OH-terminated amorphous Al2O3 (7.2 OH nm⁻²), reaction O-[C4H12NSi]* + WF6 → O-WF5* + [C4H12NSi]F at a full inhibitor layer of bis(dimethylamino)dimethylsilane (bound by SiMe2(NMe2)2 + H* → SiC4H12N* + C2H7N; 1.8 per nm²), less one molecule per cell,, 1.11 nm² cell by optB88-vdW//r2SCAN+rVV10 (remark: not checked against measurements; one patch of a glass that a learned potential made; other bonds change too; the slab has a lower form) -> reaction energy (from the separated reactants to the adsorbed products) -1.34 eV, reaction energy (from the separated reactants to the separated products) -0.50 eV
the reaction cyclo[C(C(CH2)2)CHCHC(CH3)CHCH]* → cyclo[C(C(CH2)2)CCHC(CH3)CHCH]* + H* on Ru(10-15) by r2SCAN+rVV10//rev-vdW-DF2 (remark: not checked against measurements) -> reaction energy (each species adsorbed separately) -0.28 eV
reaction Cu(hfac)(cod)* + O* → Cu(CF3C(O)CC(CF3)O)(cod)* + OH* on Cu(111), cod: 1,5-cyclooctadiene, hfac: hexafluoroacetylacetonate by rev-vdW-DF2 (remark: this method puts whole depositions too far uphill) -> reaction energy (each species adsorbed separately) -0.25 eV
dissociation of adsorbed NHNH into adsorbed NHN and H on Mo(111) by optB88-vdW//rev-vdW-DF2 (remark: not checked against measurements) -> reaction energy (each species adsorbed separately) -0.44 eV
OH-terminated amorphous SiO2 (4.1 OH nm⁻²), reaction O-H* + Hf(OiPr)4 → O-Hf(OiPr)3* + iPrOH (Hf(OiPr)4 = tetraisopropoxohafnium) at a full inhibitor layer of acetic acid (bound by AcOH + OH* → C2H3O2* + H2O; 3.4 per nm²), 1.45 nm² cell by optB88-vdW//r2SCAN+rVV10 (remark: not checked against measurements; one patch of a glass that a learned potential made; the slab has a lower form) -> reaction energy (from the separated reactants to the adsorbed products) -1.41 eV
reaction SiH4* → SiH3* + H* on Si-terminated tetragonal MoSi2(112) precovered with 4.0 N(CH3)2 per nm², 1.24 nm² cell by optB88-vdW//rev-vdW-DF2 (remark: not checked against measurements; an adsorbed state may be short-lived) -> reaction energy (each species adsorbed separately) -0.41 eV
SiH3Cl(ads) → SiH2Cl(ads) + H(ads) on CoSi2(111) (Si termination, Si precoverage 16.1 nm⁻²), 1.12 nm² cell by RPBE//rev-vdW-DF2 (remark: not checked against measurements) -> reaction energy (each species adsorbed separately) -0.72 eV
reaction Al(C2H5)2* + TiCpCl3* → Al(C2H5)2Cl* + TiCpCl2* on Al-terminated Al3Ti(110) by rev-vdW-DF2 (remark: this method puts whole depositions too far uphill) -> reaction energy (each species adsorbed separately) -0.88 eV
reaction TaH(Cp)* → Ta(Cp)* + H* on N-terminated ε-TaN(10-11) by optB88-vdW//rev-vdW-DF2 (remark: this method puts whole depositions too far uphill) -> reaction energy (each species adsorbed separately) -0.04 eV
pristine Co(0001), reaction Mo(MeCp)(CO)2(NO) → C8H6MoNO3* + H* (by C-H scission; Mo(MeCp)(CO)2(NO) = dicarbonyl(methylcyclopentadienyl)(nitrosyl)molybdenum), 0.84 nm² cell by rev-vdW-DF2//r2SCAN+rVV10 (remark: not checked against measurements; other bonds change too) -> reaction energy (from the separated reactants to the adsorbed products) -2.29 eV
clean Si(001)-2×1, with its top layer of Ge, reaction Si (second layer) + Ge (top layer) → Si (top layer) + Ge (second layer) (direct exchange between the top two layers; the two bonded atoms swap places directly, with no adatom or vacancy to help), 2.36 nm² cell by HSE06-D3(BJ)//r2SCAN+rVV10 (remark: not checked against measurements) -> reaction energy 0.33 eV, reaction energy (to the product, at the best site found) 0.18 eV
otherwise clean Si(001)-2×1, calculated in a cell of four dimers, reaction H* + H* → H2(g) (recombinative desorption) at the two atoms of one dimer (Si-H and Si-H), 1.18 nm² cell by RPBE//r2SCAN+rVV10 (remark: not checked against measurements) -> reaction energy (to the separated products) 1.68 eV, reaction energy (to the adsorbed products, before desorption) 1.70 eV, desorption energy of the gaseous product -0.02 eV
dissociation of adsorbed CCHCHCHCHC into adsorbed CCHCHCCHC and H on Rh(111) by optB88-vdW//rev-vdW-DF2 (remark: not checked against measurements) -> reaction energy (each species adsorbed separately) 0.28 eV
the reaction CHCHN* → CCHN* + H* on Al/Ni-terminated NiAl(110) by optB88-vdW//rev-vdW-DF2 (remark: not checked against measurements) -> reaction energy (each species adsorbed separately) 0.54 eV
elementary step CH2CHCH2* → CH2CHCH* + H* at the Al/Rh-terminated (110) surface of RhAl by optB88-vdW//rev-vdW-DF2 (remark: not checked against measurements) -> reaction energy (each species adsorbed separately) 0.61 eV
*Si2Cl6 → *SiCl2SiCl3 + *Cl on Mo3Si(110) (Si-terminated) by RPBE//rev-vdW-DF2 (remark: not checked against measurements) -> reaction energy (each species adsorbed separately) -1.27 eV